Calculated properties

HSEsol gives HfTaPt10 (C2/m) (-3% biaxial strain in the (001) plane) a density of states within about 0.4 eV of the Fermi level of 0.513 states/eV per atom and a mean in-plane stress, positive in tension of -10.36 GPa.